First-principles data

* CoPdSi2 [P21], +1% biaxial strain in the (100) plane: DFT-PBE calculated VBM–CBM gap 0.00 eV